Calculated properties

Li-doped monoclinic HfO₂ (P21/c) with Li on 6.25% of cation sites and charge-compensating vacancies on 4.69% of O sites, stress-free, one quasi-random Hf30Li2O61 cell
functional: r²SCAN+rVV10
remark: not checked against measurements
direction-averaged optical permittivity: 4.40

polar o-HfO₂ co-doped on the cation sublattice with Ca (3.12%) and W (3.12%), stress-free, one quasi-random Hf30CaWO64 cell
functional: DFT-HSE06
remark: not checked against measurements
direction-averaged optical permittivity: 4.44

Se-substituted tetragonal Hf₀.₅Zr₀.₅O₂ (P42/nmc) with Se on 1.56% of the anion sites, stress-free, one quasi-random Hf16Zr16O63Se cell
functional: DFT-PBEsol
remark: not checked against measurements; the tetragonal cell is distorted, and is tetragonal only on average
direction-averaged optical permittivity: 5.44

Hf₀.₅Zr₀.₅O₂:(Y,F) in the polar Pca2₁ phase, 3.12% cation-site Y and 1.56% anion-site F, stress-free, one quasi-random Zr16Hf15YO63F cell
functional: DFT-HSE06
remark: not checked against measurements
direction-averaged optical permittivity: 4.51

Ga-doped monoclinic Hf₀.₇₅Zr₀.₂₅O₂ (P21/c) with Ga on 12.5% of cation sites and charge-compensating vacancies on 3.12% of O sites, stress-free, one quasi-random Hf21Zr7Ga4O62 cell
functional: r²SCAN+rVV10
remark: not checked against measurements
direction-averaged optical permittivity: 4.51

monoclinic (P21/c) Hf0.5Zr0.5O2 with Ho on 18.8% of the cation sites and compensating vacancies on 4.69% of the O sites, stress-free, one quasi-random Hf13Zr13Ho6O61 cell
functional: DFT-HSE06
remark: not checked against measurements
direction-averaged optical permittivity: 4.20

ZrO₂:(La,H) in the polar Pca2₁ phase, 3.12% cation-site La and 1.56% anion-site H, stress-free, one quasi-random Zr31LaO63H cell
functional: DFT (LDA)
remark: not checked against measurements
direction-averaged optical permittivity: 5.50

aluminum-doped Hf₀.₂₅Zr₀.₇₅O₂ in the polar Pca2_1 phase, Al on 6.25% of cation sites with compensating V_O on 1.56% of O sites, stress-free, one quasi-random Zr23Hf7Al2O63 cell
functional: DFT-PBEsol
remark: not checked against measurements
direction-averaged optical permittivity: 5.30

polar o-HfO₂ co-doped on the cation sublattice with Al (6.25%) and Mo (3.12%), stress-free, one quasi-random Hf29Al2MoO64 cell
functional: DFT-r2SCAN
remark: not checked against measurements
direction-averaged optical permittivity: 4.74

tetragonal (P42/nmc) Hf0.5Zr0.5O2 with La on 12.5% of the cation sites and F on 6.25% of the anion sites, stress-free, one quasi-random Hf14Zr14La4O60F4 cell
functional: DFT-PBEsol
remark: not checked against measurements; the tetragonal cell is distorted, and is tetragonal only on average
direction-averaged optical permittivity: 5.10

tetragonal (P42/nmc) Hf₀.₅Zr₀.₅O₂ co-doped with Gd on 6.25% and Ti on 3.12% of the cation sites, with compensating vacancies on 1.56% of the O sites, stress-free, one quasi-random Zr15Hf14Gd2TiO63 cell
functional: DFT-PBEsol
remark: not checked against measurements
direction-averaged optical permittivity: 5.37